First-principles data

LDA gives rhombohedral Pb2SnMg2S5 (space group R3m, no. 160) (remark: doubtful: the gap is so narrow that the bands may be inverted) a hole mass (harmonic mean over directions) of 0.252 m_e.
GGA-PBEsol gives rhombohedral PbFe2TiO6 (space group R3, no. 146) (with the lattice vectors of BaFe2TiO6) (remark: doubtful) a hole mass (harmonic mean over directions) of 2.982 m_e.
GGA-PBEsol predicts that orthorhombic ordered Ba0.5Sr0.5TiO3 (space group Pmm2, no. 25) (uniaxial strain ε = +2.25% along [100]) (remark: doubtful) has a hole mass (harmonic mean over directions) of 1.145 m_e.
r²SCAN+rVV10 predicts that trigonal Pb3BrI5 (space group P3m1, no. 156) has a hole mass (harmonic mean over directions) of 1.390 m_e, a shear modulus (Hill average) of 6.64 GPa, a Young's modulus (Hill average) of 17.30 GPa, an elastic constant C11 of 26.55 GPa and an elastic constant C12 of 10.98 GPa.
GGA-PBEsol predicts that tetragonal ScPO4 (space group I-4, no. 82) ((001)-plane biaxial strain: +2.4%, cell clamped out of plane) (remark: doubtful) has a hole mass (harmonic mean over directions) of 2.034 m_e.
GGA-PBEsol predicts that tetragonal Ga4NPAs2 (space group I-4, no. 82) has a hole mass (harmonic mean over directions) of 0.159 m_e.
GGA-PBE gives rhombohedral ordered Mg0.5Zn0.5SiO3 (space group R3, no. 146) (with the lattice vectors of MgZnGe2O6) a hole mass (harmonic mean over directions) of 1.826 m_e.
GGA-PBEsol gives tetragonal Zr2TiSiO8 (space group I-4, no. 82) (remark: doubtful) a hole mass (harmonic mean over directions) of 2.463 m_e.
WC predicts that tetragonal Pb3ZrO5 (space group I4/mcm, no. 140) has a hole mass (harmonic mean over directions) of 0.499 m_e.
GGA-PBE predicts that Zn4TeSe3 (space group P-43m) (at 2 GPa) has a hole mass (harmonic mean over directions) of 0.208 m_e.
GGA-PBE gives trigonal ordered CuIn0.5Al0.5O2 (space group P-3m1, no. 164) (with the lattice vectors of Cu2GaAlO4) (remark: doubtful) a hole mass (harmonic mean over directions) of 3.323 m_e.
GGA-PBEsol gives monoclinic ordered In0.4Sc0.6N (space group C2/m, no. 12) a hole mass (harmonic mean over directions) of 0.498 m_e.